Computed values

At the HSE06 hybrid DFT level, orthorhombic Be2Zn2STe3 (Pmm2) shows a longest Te bond length in the first coordination shell of 2.610 Å.